Calculated properties

[r2SCAN+rVV10] NpHCl5 (space group No. 15): fully spin-polarised energy range at the top of the valence band = 1.13 eV, opposite-spin CBM relative to the overall CBM = 0.64 eV
[r2SCAN+U] Ba2MgV2Si4O14 (space group No. 1): fully spin-polarised energy range at the top of the valence band = 2.65 eV, opposite-spin CBM relative to the overall CBM = 1.10 eV
[r2SCAN+rVV10] CsPbRuBr6 (space group No. 5): fully spin-polarised energy range at the top of the valence band = 0.25 eV, opposite-spin CBM relative to the overall CBM = 1.01 eV
[r²SCAN] Eu2(CN2)F2 (space group P-3m1): fully spin-polarised energy range at the top of the valence band = 3.80 eV, opposite-spin CBM relative to the overall CBM = 0.15 eV
[r2SCAN+U] KCe2Br6 (space group No. 12): fully spin-polarised energy range at the top of the valence band = 4.49 eV, opposite-spin CBM relative to the overall CBM = 0.59 eV
[r2SCAN+U] CrTiO4 (space group P2/c): fully spin-polarised energy range at the top of the valence band = 0.90 eV, opposite-spin CBM relative to the overall CBM = 1.72 eV
[r2SCAN+U] BaInCrF6 (space group No. 156): fully spin-polarised energy range at the top of the valence band = 0.10 eV, opposite-spin CBM relative to the overall CBM = 0.83 eV
[r2SCAN+U] Ba3Np2VO9 (space group No. 9): fully spin-polarised energy range at the top of the valence band = 0.35 eV, opposite-spin CBM relative to the overall CBM = 0.60 eV